DFT results

RbSeF5 in Pnma by r²SCAN → distance to the next valence band 0.00 eV
magnesium metaborate in C2/c by r²SCAN → distance to the next valence band 0.17 eV
La3Ta2O2N5 in I4/mmm by r²SCAN → distance to the next valence band 0.00 eV
LiGeF3 in R-3 by r²SCAN+rVV10 → distance to the next valence band 2.14 eV
NaCaBeSi2O6F in P212121 by r²SCAN → distance to the next valence band 0.00 eV
NaTlBaCl6 in P312 by r²SCAN+rVV10 → distance to the next valence band 0.00 eV
Na4SnSi2Se6 in C2 by r²SCAN → distance to the next valence band 0.94 eV
Li2SrCeCl8 in P2/m by r²SCAN+rVV10 → distance to the next valence band 0.15 eV
K3SiTe3 in C2/m by r²SCAN+rVV10 → distance to the next valence band 0.23 eV
LiTlCaF6 in P42nm by r²SCAN → distance to the next valence band 0.00 eV
(H3O)TcO4 in P1 by r²SCAN+rVV10 → distance to the next valence band 0.04 eV
LaMg3As3 in Pnma by r²SCAN → distance to the next valence band 0.09 eV
Sc2Te3 in Fddd by r²SCAN+rVV10 → distance to the next valence band 0.00 eV
Li2SrAsH in Cmcm by r²SCAN → distance to the next valence band 0.00 eV
TbAg3(CN)6·3H2O in P63/mcm by r²SCAN+rVV10 → distance to the next valence band 0.00 eV
Bi3AsTe3 in P21/m by r²SCAN+rVV10 → distance to the next valence band 0.08 eV